transition-state theory on r2SCAN+rVV10 gives the etch step (*O)2Si(OH)2 + H2O(g) + H2O(g) → (*O)Si(OH)3 + *OH + H2O(g) (H2O breaking the Si-O back bond, with a second H2O as the proton's relay; once the site has reacted with 1 H2O) on non-crystalline SiO2 with free OH at an areal density of 1.4 nm⁻² (reacting Si initially has O nearest neighbors at 1.61, 1.62, 1.63 and 1.63 Å and loses its bond to the one at 1.63 Å, 1.45 nm² cell) (remark: this method missed its lab check on barriers; one patch of a glass that a learned potential made; one site of one small amorphous model; the barrier may be largely the molecule's release from another site; the products lie above the transition state; the surface is metastable, as it has a lower form) a log₁₀ of the surface reaction rate constant k (s⁻¹) from the adsorbed state at 25 °C of -3.8, a log₁₀ of the surface reaction rate constant k (s⁻¹) from the adsorbed state at 250 °C of 3.6 and a log₁₀ of the surface reaction rate constant k (s⁻¹) from the adsorbed state at 600 °C of 7.6.
transition-state theory on HSE06-D3(BJ)//r2SCAN+rVV10 with a CCSD(T) cluster correction predicts that the etch step (*N)2(*NH)SiH + HCl(g) → (*N)2(*NH)SiCl + H2(g) (HCl replacing H) on β-Si3N4(0001) (NH2: 6.0 nm⁻², NH: 6.0 nm⁻²) (in-plane cell area of 1.50 nm²) (remark: r2SCAN+rVV10 missed its lab check on barriers; a higher saddle may lie on the way; a proton is already shared or passed in the adsorbed state) has a log₁₀ of the surface reaction rate constant k (s⁻¹) from the adsorbed state at 25 °C of -20.1, a log₁₀ of the surface reaction rate constant k (s⁻¹) from the adsorbed state at 250 °C of -5.6 and a log₁₀ of the surface reaction rate constant k (s⁻¹) from the adsorbed state at 600 °C of 2.1.